Formula & System & Functional & Remark & Result \\
\hline
the aqueous cleavage of the Ge-Si bond of GeH(SiH3)2-SiH3 (a cluster model of SiGe) by NH2O⁻ & 3 further explicit waters, etchant at 1 mol/L, direct path with no adduct & r2SCAN-D4/SMD//B3LYP-D4 & this method missed its lab check; ωB97M-V's barriers for Ge and SiGe are far above those from measured etch rates & overall free-energy barrier ΔG‡ (25 °C, largest climb from the reactants or any earlier minimum) 130.4 kJ/mol; log₁₀(k_TST/s⁻¹) per bond (25 °C, [etchant] = 1 M) -10.0 \\
hydroxylated anatase TiO2(001) at a terminal OH coverage of 4.7 nm⁻² & N atom (in C11H24N3Zr; bonded to 2 C and Zr; N-C 1.44 to 1.45 Å, N-Zr 2.11 Å) of reacted ZrCp(NMe2)3 (turned into C11H24N3Zr (with H from the slab, on O)), at a coverage of 0.78/nm² & HSE06 ΔSCF on r2SCAN+rVV10 geometries & its lab check passed, but had no case like this; the real surface's full reconstruction is left out; other products may be lower & N 1s binding energy (referenced to the vacuum level of the adsorbate-free surface, calibrated to one measured line) 402.47 eV \\